Computed values

La4Pt3Si in No. 25
functional: DFT (r2SCAN)
lightness in the CIE L*a*b* color space: 74
CIE a*: 1
b* (CIELAB color): 3
C*ab: 3

Cd3NpO6 in No. 148
functional: r2SCAN+U
O 2p electron count per atom (filled states): 4.9
centroid of the occupied O 2p PDOS (E_VBM = 0): -2.01 eV

Ti8Rh3Pd in No. 123
functional: DFT (r2SCAN)
elastic shear modulus: 80.9 GPa
Young's modulus (Y): 209 GPa
Poisson's ratio (μ): 0.29
ρ: 7.18 g/cm3
bulk modulus (K): 167 GPa
universal anisotropy index (5G_V/GR + KV/KR − 6): 0.28

SrAu2S2 in No. 141
functional: r2SCAN+rVV10
11 component of the elastic stiffness tensor in Voigt notation: 74.0 GPa
12 component of the elastic stiffness tensor in Voigt notation: 14.3 GPa
13 component of the elastic stiffness tensor in Voigt notation: 36.7 GPa
33 component of the elastic stiffness tensor in Voigt notation: 121 GPa
44 component of the elastic stiffness tensor in Voigt notation: 9.5 GPa
66 component of the elastic stiffness tensor in Voigt notation: 8.3 GPa

Sm3Si2O6Cl5 in C2/m
functional: DFT (r2SCAN)
hole effective mass along the b axis: 4.4 m_e
hole effective mass at 3° from the c axis: 4.7 m_e
effective hole mass along a direction tilted 3° from the normal to the b–c plane: 18 m_e

Hf3Zn4Al2 in C2/m
functional: DFT (r2SCAN)
Hf 5d electron count per atom (filled states): 3.5
Hf 5d-band center vs. EF (occupied states): -2.11 eV
Zn 3d electron count per atom (filled states): 9.9
Zn 3d-band center vs. EF (occupied states): -7.50 eV
Al 3p electron count per atom (filled states): 2.9
Al 3p-band center vs. EF (occupied states): -3.04 eV

Sr2GaTiS5 in No. 36
functional: DFT (r2SCAN)
average atomic basin volume of strontium from Bader analysis: 18.4 Å^3
average atomic basin volume of gallium from Bader analysis: 12.1 Å^3
average atomic basin volume of titanium from Bader analysis: 10.5 Å^3
average atomic basin volume of sulfur from Bader analysis: 28.4 Å^3

TaNbB2 in No. 38
functional: DFT (r2SCAN)
DOS(EF) (with SOC): 0.21 per eV per atom
cohesive energy per atom with spin-orbit coupling (SOC): 7.43 eV atom⁻¹

BaAu4In4 in No. 137
functional: DFT (r2SCAN)
lightness in the CIE L*a*b* color space: 85
CIE a*: -2
b* (CIELAB color): 1
C*ab: 2

RbFeSeS in C2/m
functional: r2SCAN+rVV10
rubidium electric field gradient (Vzz): 2.93 ×10²¹ V/m²
EFG asymmetry parameter η at the Rb site: 0.18
Rb quadrupolar coupling constant CQ (absolute value): 9.45 MHz
highest pure quadrupole resonance frequency of rubidium: 4.75 MHz
iron electric field gradient (Vzz): -2.27 ×10²¹ V/m²
EFG asymmetry parameter η at the Fe site: 0.76

yttrium palladium borocarbide (YPd2B2C) in No. 139
functional: DFT (r2SCAN)
yttrium electric field gradient (Vzz): 1.17 ×10²¹ V/m²
EFG asymmetry parameter η at the Y site: 0.00
boron electric field gradient (Vzz): -1.89 ×10²¹ V/m²
EFG asymmetry parameter η at the B site: 0.00
B quadrupolar coupling constant CQ (absolute value): 1.86 MHz
highest pure quadrupole resonance frequency of boron: 0.929 MHz

YFe2Al10 in No. 63
functional: DFT (r2SCAN)
average atomic basin volume of yttrium from Bader analysis: 15.4 Å^3
average atomic basin volume of iron from Bader analysis: 27.1 Å^3
average atomic basin volume of aluminum from Bader analysis: 13.0 Å^3

CrVO3 in No. 1
functional: r2SCAN+U
average atomic basin volume of chromium from Bader analysis: 7.7 Å^3
average atomic basin volume of vanadium from Bader analysis: 7.8 Å^3
average atomic basin volume of oxygen from Bader analysis: 11.4 Å^3

Y2Cu7 in R-3m
functional: DFT (r2SCAN)
R at λ = 450 nm: 52 %
R at λ = 550 nm: 61 %
R at λ = 633 nm: 68 %
R at λ = 650 nm: 69 %

CaLaRh4Ge4 in No. 123
functional: DFT (r2SCAN)
Ca-3d N(EF) per eV per Ca atom: 0.30
La-5d N(EF) per eV per La atom: 1.05
La-4f N(EF) per eV per La atom: 0.063
Rh-4d N(EF) per eV per Rh atom: 0.41
Ge-4s N(EF) per eV per Ge atom: 0.027
Ge-4p N(EF) per eV per Ge atom: 0.25

NpI2F in No. 160
functional: r2SCAN+rVV10
net magnetization: 0.00 μ_B/atom